Compound & Symmetry & System & Method & Remark & Result \\
\hline
Ta2NbN3 & P-62c & (10-10) surface, 9.1 Å film & DFT-LDA & doubtful: it includes the strain energy of another functional's geometry & γ_surf 3.70 J m-2 \\
Y₂TaNbO₈ & C2, #5 & neutral yttrium-site vacancy (site 1 of 2), 24-atom cell, from the pure elements & DFT (PBE) & doubtful: the cell isn't fully relaxed & formation enthalpy 14.31 eV \\
rock-salt YbS(001) & Fm-3m, #225 & 17.0 Å film & DFT (r2SCAN) & 4f levels left out & E_vac − E_VBM 5.08 eV \\
chalcopyrite ZnSnP₂ & I-42d, #122 & neutral phosphorus-site vacancy, 32-atom cell & DFT (PBEsol) & doubtful: the moment doesn't fit the electron count, so bands are partly filled on this k-mesh & cell spin magnetic moment 0.778 μ_B; maximum atom-resolved spin moment 0.062 μ_B \\
CuGaAsBr(11-20) & R3m, #160 & 4.1 Å film & PBE+D4 & doubtful: it includes the strain energy of another functional's geometry & γ_surf 0.47 J m-2 \\
InGa₃Al₂As₆ & Pm, #6 & - & GFN1-xTB (tight binding) & - & volume 23.4 Å³/atom \\
Pb₂SSe(11-20) & R-3m, #166 & 8.5 Å film & hybrid DFT (HSE06) & - & E_vac − E_CBM 3.24 eV \\
AlBNP & P-6m2, #187 & titanium substitutional on aluminum, under +1.5% of biaxial strain in the (0001) plane (on the ordered crystal's own axes), 12.5% Ti & HSEsol & doubtful: the moment doesn't fit the electron count, so bands are partly filled on this k-mesh & theoretical widest DOS gap near the Fermi level EF 1.099 eV; theoretical E_gap (HOMO-LUMO) 0.000 eV; cell spin magnetic moment 0.506 μ_B; maximum atom-resolved spin moment 0.034 μ_B \\
W2S3Se & P3m1 & neutral Se-on-W antisite (next to 6 S), 24-atom cell & HSE06@PBE & doubtful & theoretical E_gap (HOMO-LUMO) 0.555 eV \\
Ga₂AlP₃(100) & Imm2, #44 & 11.7 Å film & HSE06@PBE & - & theoretical electronic band gap 1.95 eV \\
β-Y₂Si₂O₇ & C2/m, #12 & neutral silicon-site vacancy, 33-atom cell, from the pure elements & MACE-MPA-0 (machine-learned potential) & - & formation enthalpy 15.24 eV \\
GeBi2Se4 & R3m & - & rev-vdW-DF2 & - & reciprocal of the direction-averaged inverse hole effective mass 0.424 m₀ \\